Simulation summary

When BaCuSO (space group Pmmm) (+1.5% uniaxial strain along [001]) is calculated with PBEsol, the density of states N(E) averaged over approximately E_F ± 0.2 eV is 0.431 states/eV per atom and the average electron speed at the Fermi level is 4.214 10⁵ m/s.
We ran PBEsol+SOC on YFeB (space group P4/nmm) (under biaxial strain of +2% in the (001) plane) and found that its density of states N(E) averaged over approximately E_F ± 0.2 eV is 1.086 states/eV per atom and its largest magnitude of the atomic orbital moment μ_L is 0.003 μB.
When Ba2AgHg4Sb3 (space group P-4m2) is calculated with rSCAN (remark: doubtful), the density of states N(E) averaged over approximately E_F ± 0.2 eV is 0.348 states/eV per atom.
When CeCoSi (space group P4/nmm) is calculated with LDA, the density of states N(E) averaged over approximately E_F ± 0.2 eV is 2.311 states/eV per atom, the spin polarization near the Fermi level is 56.12 % and the maximum atom-resolved spin moment is 0.478 μB.